r2SCAN predicts that an O vacancy near the interface of HfO2/SiO2 on Si0.75Ge0.25(001) strained to Si (1.3 Å into the amorphous SiO2 from interface 1, the upper (001) face of Si0.75Ge0.25 against SiO2) (remark: one site in one model; one charge is only metastable; the same calculation in HSE06 missed its lab check) has a trap energy E_T − E_V for the +2/+1 transition, with respect to the Si0.75Ge0.25 valence band of -0.09 eV, a trap energy E_T − E_V for the +2/0 transition, with respect to the Si0.75Ge0.25 valence band of -0.75 eV and a trap energy E_T − E_V for the +1/0 transition, with respect to the Si0.75Ge0.25 valence band of -1.42 eV. r2SCAN predicts that a Si vacancy near the interface of SiO2 on Si0.75Ge0.25(001) strained to Si (3.5 Å into the Si0.75Ge0.25 from interface 1, at a site bonded to 1 Ge + 3 Si) (remark: one site in one model; one charge is only metastable; the defect moves or rebonds away from this site; a nearby site is lower; a lower state of another sort isn't counted; includes a wider rearrangement of the stack; the same calculation in HSE06 missed its lab check) has a trap energy E_T − E_V for the +2/0 transition, with respect to the Si0.75Ge0.25 valence band of -0.28 eV.